Computed values

DFT (PBEsol) gives TiTa2Ru3 (P4/mmm, tetragonal) a computed VBM–CBM gap of 0.00 eV. HSE06 hybrid DFT gives MnRh2Si (Fm-3m) a computed VBM–CBM gap of 0.00 eV. AM05 gives TiNbMo6 (Amm2, orthorhombic) a computed VBM–CBM gap of 0.00 eV. RS-DDH gives Sr2ZnSe2F2 (P-4m2) a computed VBM–CBM gap of 3.65 eV.